First-principles data

Within r2SCAN+SOC + Boltzmann transport with a constant mean free path, CaPtAs (space group I4₁md) (crystal structure from r2SCAN) (remark: the same calculation in r2SCAN missed its lab check; a component's sign depends on the scattering that is assumed; so anisotropic that a polycrystal's value can lie far from the mean) is found to have an ordinary weak-field Hall coefficient at 295 K (negative if electron-like) (field along a) of 6.34 ×10⁻¹⁰ m³/C, an ordinary weak-field Hall coefficient at 295 K (negative if electron-like) (field along c) of 0.530 ×10⁻¹⁰ m³/C and an ordinary weak-field Hall coefficient at 295 K (negative if electron-like) (averaged over directions) of 4.40 ×10⁻¹⁰ m³/C.